Calculated properties

| crystal | space group | case | theory | result |
|---|---|---|---|---|
| orthorhombic Zr₄AlC₂ | #63 | dilute-limit S incorporation | r2SCAN meta-GGA | heat of solution of S on C's site -3.78 eV; heat of solution of S on C's site at saturation 0.10 eV; change of volume by one atom of S on C's site 9.5 Å³ |
| monoclinic Fe₃CrV₄O₁₆ | #10 | neutral missing Cr atom (Va_{Cr}), Cr-rich | r2SCAN+U | formation energy 9.57 eV |
| Ni15FeSi8O32 | C2/m | - | r2SCAN+U | magnetic moment 0.04 μB per atom |
| ZnMn2Se4 | Fd-3m | (110) surface | r2SCAN meta-GGA | surface energy 0.53 J/m² |
| rhombohedral MgHgO₂ | #166 | - | G0W0 with spin-orbit coupling | calculated band gap 3.45 eV |
| tetragonal Li₄WO₅ | #79 | - | r2SCAN meta-GGA | volume 8.8 Å³ per atom |
| rock-salt zirconium monosulfide | #225 | - | r2SCAN meta-GGA | shear modulus 58 GPa; Young's modulus 154 GPa |
| cubic ScNi₂ | #227 | - | r2SCAN meta-GGA | magnetic moment 0.00 μB per atom |
| Ti4InN | C2/m | (20-1) surface | r2SCAN meta-GGA | work function 4.25 eV |
| monoclinic Ga₂Ge₂O₇ | #14 | - | HSE06 hybrid DFT | calculated least direct gap 4.48 eV; calculated band gap with spin-orbit coupling 4.48 eV |
| (SeBrF5)(SeF6)11 | P1 | - | HSE06 hybrid DFT | calculated band gap with spin-orbit coupling 3.25 eV |
| trigonal Ni₂₅Si₉N | #143 | no spin | r2SCAN meta-GGA | density 7.79 g/cm³; cohesive energy 5.04 eV/atom; states at Fermi level 0.588 per eV per atom |